[GGA-PBEsol] Rb2Hg3Sn2S8 in P-1: formation enthalpy = -0.54 eV/atom
[GGA-PBEsol] Sr₃AuIn₃Ge₂ in P6̄2m: formation enthalpy = -0.60 eV/atom
[r2SCAN meta-GGA] Sc5Ag4In in P4/mmm: formation enthalpy = -0.34 eV/atom
[HSE06 hybrid DFT] Pd3NiGa4 in R3: formation enthalpy = -0.72 eV/atom
[GGA-PBEsol] CaAs in P6̄2m: formation enthalpy = -1.09 eV/atom
[GGA-PBEsol] LaAlO₃ in Imma: formation enthalpy = -3.45 eV/atom [experiment: LaAlO3 (perovskite, R-3c): formation enthalpy = -1801.6 kJ/mol (298 K)]
[GGA-PBEsol] BaMgS2 in Pmmn: formation enthalpy = -1.81 eV/atom
[r2SCAN+SOC] Os2B3 in P63/mmc (remark: doubtful: it includes the strain energy of another functional's geometry): formation enthalpy = -0.25 eV/atom
[rev-vdW-DF2] TiSiNbGe₃ in C2 (remark: doubtful: it includes the strain energy of another functional's geometry): formation enthalpy = -0.34 eV/atom
[MACE-MPA-0 (machine-learned potential)] Y₃Co in Pnma: formation enthalpy = -0.15 eV/atom
[r2SCAN meta-GGA] CsCaInBr₆ in P312: formation enthalpy = -1.82 eV/atom
[PET-OMat-S (machine-learned potential)] RuCoNi2 in R-3m: formation enthalpy = 0.13 eV/atom
[HSE06 hybrid DFT] Eu₄Zn₇CuGa₈ in I4̄2m (remark: not the ground state; doubtful: it includes the strain energy of another functional's geometry): formation enthalpy = -0.35 eV/atom
[r2SCAN+SOC] IrGaGe2 in Cmcm: formation enthalpy = -0.18 eV/atom
[GGA-PBEsol] Ag₃CuIn in Pnma: formation enthalpy = 0.00 eV/atom
[GGA-PBEsol] TiNb₂Zn₆ in P6/mmm: formation enthalpy = -0.10 eV/atom
[GGA-PBEsol] MgZn5Sc3As6 in R3: formation enthalpy = -0.54 eV/atom
[r2SCAN+D3(BJ)] Ca2PbI6 in P-31m: formation enthalpy = -1.74 eV/atom
[DFT-LDA] U₂Ni₂In in P4/mbm: formation enthalpy = 0.06 eV/atom
[PET-OMAD-S+D3(BJ) (machine-learned potential)] Sn₂SSe₃ in P2/m, 2D sheet, 1-layer: formation enthalpy = -0.28 eV/atom
[r2SCAN+SOC] Cs₂NbClI₅ in I4mm (remark: doubtful: it includes the strain energy of another functional's geometry): formation enthalpy = -1.39 eV/atom
[GGA-PBEsol] MoW3Cr9 in R3m: formation enthalpy = 0.08 eV/atom
[SevenNet-l3i5 (machine-learned potential)] Ga₄Al₂P₄SbAs in Cmmm: formation enthalpy = -0.07 eV/atom
[r2SCAN+SOC] Ca₄Pt₃Ag in R3̄m (remark: doubtful: it includes the strain energy of another functional's geometry): formation enthalpy = -0.75 eV/atom
[SOGGA] Sr₂SnTe₃ in C2/c (remark: doubtful: it includes the strain energy of another functional's geometry): formation enthalpy = -1.16 eV/atom
[r2SCAN meta-GGA] HfTiV₂O₈ in Pm: formation enthalpy = -3.04 eV/atom
[vdW-DF2] Rh₂Pt₃ in I4/mmm (remark: doubtful: it includes the strain energy of another functional's geometry): formation enthalpy = 0.15 eV/atom
[HSE06 hybrid DFT] La2Pd2Sn in P4/mbm (remark: doubtful: it includes the strain energy of another functional's geometry): formation enthalpy = -1.06 eV/atom
[GGA-PBEsol] Ga₅Sb₃Se₃ in Pmm2: formation enthalpy = -0.28 eV/atom
[r2SCAN+rVV10] ScIrGa2 in Cmcm: formation enthalpy = -0.80 eV/atom
[DFT-LDA] SnPtO4 in Cmmm (remark: doubtful: it includes the strain energy of another functional's geometry): formation enthalpy = -1.42 eV/atom
[r2SCAN meta-GGA] Fe10Ga5Sn in Immm (remark: doubtful: it includes the strain energy of another functional's geometry): formation enthalpy = 0.01 eV/atom